When a Zn atom (bonded to 4 O at 1.95 to 2.05 Å) in amorphous indium-zinc oxide (5:1 In:Zn) (no defects, quench #7) is calculated with r2SCAN with semicore states (remark: such values missed their lab check; a learned potential made the glass), the ⁶⁷Zn C_Q is 22.0 MHz.
When the SiHCl3* → SiHCl2* + Cl* reaction on Ru-precovered (16.5 Ru/nm²) RuSi(110) of CsCl type with Ru/Si termination (slab cell with a surface area of 0.97 nm²) is calculated with RPBE//rev-vdW-DF2 (remark: the program warned about an electronic state; the saddle is mainly another motion than the bond's breaking; further bonds break past the saddle), the saddle-point energy with respect to the gaseous reactant is 0.56 eV.